First-principles data

Task: estimate the r2SCAN result for a neutral indium-on-aluminum antisite (site 5 of 5) in trigonal Al₅In₃N₇P [P3m1] (48-atom supercell).
Answer: density of states N(E) averaged over approximately EF ± 0.4 eV 0.126 states/eV per atom

Q: What does r2SCAN give for a neutral zinc monovacancy (site 2 of 3) in monoclinic Zn₉Mg₂Sr [C2/m] (36-atom supercell)?
A: The density of states N(E) averaged over approximately EF ± 0.4 eV is 0.284 states/eV per atom.

Q: What does r2SCAN give for a neutral O vacancy (next to 1 Hf and 1 Mo) in Ba3Hf2MoO9 [P-3m1] (30-atom cell) (remark: doubtful)?
A: The density of states N(E) averaged over approximately EF ± 0.4 eV is 0.132 states/eV per atom, the near-EF spin polarization is 95.33 % and the total spin magnetic moment of the cell is 6 Bohr magnetons.

Task: estimate the r2SCAN result for a platinum substitutional on iron in Heusler GaCo₂Fe (1/8 substitution).
Answer: density of states N(E) averaged over approximately EF ± 0.4 eV 0.472 states/eV per atom, near-EF spin polarization -23.24 %, total spin magnetic moment of the cell 39.04 Bohr magnetons and maximum site-projected spin moment 2.908 Bohr magnetons